DFT results

We ran r2SCAN + T-matrix and Boltzmann transport on the point defect Gd_C in 3C-silicon carbide (q = +3, Gd relaxed off-site, no electron–phonon scattering, defect density 1e20 cm⁻³) (remark: this method missed its lab check on dopants that give free carriers) and found that its average phonon-defect scattering rate at 2 THz due to the mass difference only is 2.6 ns⁻¹, its average phonon-defect scattering rate at 3 THz due to the mass difference only is 27 ns⁻¹, its average phonon-defect scattering rate at 4 THz due to the mass difference only is 350 ns⁻¹, its average phonon-defect scattering rate at 6 THz due to the mass difference only is 180 ns⁻¹, its average phonon-defect scattering rate at 8 THz due to the mass difference only is 71 ns⁻¹ and its average phonon-defect scattering rate at 12 THz due to the mass difference only is 77 ns⁻¹. When the point defect Hf_Ge in rutile germanium dioxide (with 1 × 10²⁰ cm⁻³ of charge-neutral defects) is calculated with r2SCAN + T-matrix and Boltzmann transport (remark: this method missed its lab check), the average phonon-defect scattering rate at 1.5 THz due to the mass difference only is 0.41 ns⁻¹, the average phonon-defect scattering rate at 2 THz due to the mass difference only is 1.6 ns⁻¹, the average phonon-defect scattering rate at 3 THz due to the mass difference only is 19 ns⁻¹, the average phonon-defect scattering rate at 4 THz due to the mass difference only is 130 ns⁻¹, the average phonon-defect scattering rate at 6 THz due to the mass difference only is 45 ns⁻¹ and the average phonon-defect scattering rate at 8 THz due to the mass difference only is 31 ns⁻¹. When the point defect Ti_Ga in wurtzite gallium nitride (N_defect = 1e20 cm^-3, charge state +1, free-carrier scattering omitted) is calculated with HSE06 (partly with r2SCAN force constants) + T-matrix and Boltzmann transport (remark: the same calculation in r2SCAN missed its lab check on dopants that give free carriers; from a small supercell, whose images affect the defect strongly), the average phonon-defect scattering rate at 1 THz due to the mass difference only is 0.0042 ns⁻¹, the average phonon-defect scattering rate at 1.5 THz due to the mass difference only is 0.022 ns⁻¹, the average phonon-defect scattering rate at 2 THz due to the mass difference only is 0.069 ns⁻¹, the average phonon-defect scattering rate at 3 THz due to the mass difference only is 0.38 ns⁻¹, the average phonon-defect scattering rate at 4 THz due to the mass difference only is 1.6 ns⁻¹ and the average phonon-defect scattering rate at 6 THz due to the mass difference only is 14 ns⁻¹. When Sb on Al's site in alpha-Al2O3 (space group R-3c) (charge -2, Sb relaxed off the site, no free-carrier scattering, 1e20 defects/cm³) is calculated with r2SCAN + T-matrix and Boltzmann transport (remark: this method missed its lab check on dopants that give free carriers; the change in the bonds probably reaches beyond the atoms calculated), the average phonon-defect scattering rate at 2 THz due to the mass difference only is 1.2 ns⁻¹, the average phonon-defect scattering rate at 3 THz due to the mass difference only is 11 ns⁻¹, the average phonon-defect scattering rate at 4 THz due to the mass difference only is 100 ns⁻¹, the average phonon-defect scattering rate at 6 THz due to the mass difference only is 150 ns⁻¹, the average phonon-defect scattering rate at 8 THz due to the mass difference only is 78 ns⁻¹ and the average phonon-defect scattering rate at 12 THz due to the mass difference only is 43 ns⁻¹.